Simulation summary

1. Mg2LaSmCu4 [P-6m2], -0.5% uniaxial strain along [0001]: MACE-MPA-0 (machine-learned potential) energy relative to the unstrained structure 0.065 meV/atom, uniaxial stress (+ tensile, − compressive) -0.205 GPa